According to PBEsol, KRbTa2O6 (potassium rubidium tantalum oxide) in C2/m has a mean Rb–neighbor distance (4 nearest neighbors) of 2.755 Å and a mean K–neighbor distance (4 nearest neighbors) of 2.736 Å.
At the PBEsol level, Ag8KRbTe3Se3 in Pmm2 shows a mean Rb–neighbor distance (4 nearest neighbors) of 3.478 Å.
At the PBEsol level, K3RbTa4O12 in C2 shows a mean Rb–neighbor distance (4 nearest neighbors) of 2.743 Å and a mean K–neighbor distance (4 nearest neighbors) of 2.704 Å.